Simulation summary

V_O near the a-SiO2/1L-MoS2 interface (at a depth of 3.2 Å in amorphous SiO2 from interface 2, 2-fold coordinated by Si) was studied in HSE06+D3(BJ) (remark: one site in one model; one charge is only metastable; this method missed its lab check), where its +1/0 transition energy above the valence-band top of single-layer MoS2 equals -1.00 eV, its thermodynamic (+1/0) charge-state transition level below the CB minimum of single-layer MoS2 equals 3.12 eV, its (+1/0) charge transition level above the VBM of amorphous SiO2 equals 1.75 eV and its trap depth below the conduction band of amorphous SiO2, +1/0 transition equals 5.72 eV.
V_O near the a-Al2O3/1L-MoS2 interface (at a depth of 2.6 Å in amorphous Al2O3 from interface 2, 3-fold coordinated by Al) was studied in TASK (remark: one site in one model; one charge is only metastable; the same calculation in HSE06 missed its lab check), where its +1/0 transition energy above the valence-band top of single-layer MoS2 equals 2.12 eV.
an O dangling bond (backed by two Hf) near the interface of amorphous HfO2 on monolayer MoS2 (d_int = 1.2 Å (in a-HfO2, from interface #2)) was studied in HISS (remark: one site in one model; the defect moves or rebonds away from this site; the same calculation in HSE06 missed its lab check), where its +1/-1 transition energy above the valence-band top of single-layer MoS2 equals 0.66 eV.